Computed values

| formula | space group | system | measured | method | remark | result |
|---|---|---|---|---|---|---|
| GaAl₃P₃As | Amm2, #38 | - | - | AM05 | - | formation enthalpy -0.46 eV/atom |
| LaCoNiP₂ (lanthanum cobalt nickel phosphide) | I-4m2, #119 | +2% isotropic strain within the (001) plane | - | PET-OMat-S (machine-learned potential) | without LO-TO splitting | highest Γ-point phonon frequency 322 cm-1 |
| Ni₄ZnAs₃ (nickel zinc arsenide) | P-6m2, #187 | - | - | PBEsol | - | atomic volume 13.7 Å³/atom |
| Hf-V-Rh compound HfV₂Rh₉ | P-3m1, #164 | - | - | PBEsol | without LO-TO splitting | highest Γ-point phonon frequency 272 cm-1 |
| Ti₂Se (titanium selenide) | P6₃/mmc, #194 | - | - | HISS | without LO-TO splitting | highest Γ-point phonon frequency 360 cm-1 |
| Ti-Ta-Zn compound Ti₃Ta₂Zn | Cmmm, #65 | - | - | rSCAN | doubtful: it includes the strain energy of another functional's geometry | formation enthalpy 0.00 eV/atom |
| In₆As₅Sb | Pmm2, #25 | - | - | PBEsol | - | bulk modulus B 53 GPa |
| B1 ZrC | - | (110) in-plane biaxial strain of +3%, no out-of-plane cell relaxation | - | PBEsol | - | lowest optical-branch frequency at the BZ center (negative for an imaginary mode) 360.1 cm-1 |
| La₆SbAs₂Te₃ | C2/m, #12 | - | - | PET-MAD-S 1.6 (machine-learned potential) | - | vt (polycrystal) 2.149 km s⁻¹; Debye temperature (elastic) 222.9 K |
| Co-Cu-Al compound CoCu₃Al₂ | Cmmm, #65 | - | - | r²SCAN | - | lowest optical-branch frequency at the BZ center (negative for an imaginary mode) 152.5 cm-1 |
| LaGe (lanthanum germanide) | Pnma, #62 | - | - | PET-OMAD-S (machine-learned potential) | - | bulk modulus B 62 GPa |
| Ag₂CdGeS₄ | I-4, #82 | +2.25% isotropic strain within the (001) plane | - | LDA | - | lowest optical-branch frequency at the BZ center (negative for an imaginary mode) 25.61 cm-1 |
| Ta-W compound Ta₅W₃ | P4/mmm, #123 | - | - | HSE12 | - | N(E) within ~0.2 eV of EF 0.666 states/eV per atom |
| GaAl₆P₆As | R3m, #160 | - | - | HSE06 | - | a-axis length 3.891 Å; c-axis lattice parameter 66.74 Å; D_calc 2.803 g/cm³; average nearest-neighbor distance ⟨dNN⟩ 2.375 Å |
| Rh-Ni-Al compound RhNiAl₂ | Cm, #8 | - | - | HSEsol | - | calculated bandgap energy 0.00 eV |
| β-Sn | - | +3% [110] uniaxial strain | unstrained Sn (white, tetragonal, I41/amd): density 7.31 g/cm³ (298 K); unstrained Sn (β, white, tetragonal, I41/amd): a = 5.831, c = 3.182 Å (293 K) | r²SCAN | - | a-axis length 5.930 Å; c-axis lattice parameter 3.177 Å; D_calc 7.064 g/cm³; average nearest-neighbor distance ⟨dNN⟩ 3.069 Å; shortest Sn–neighbor distance in the first coordination shell 3.069 Å; longest Sn–neighbour distance in the first coordination sphere 3.177 Å |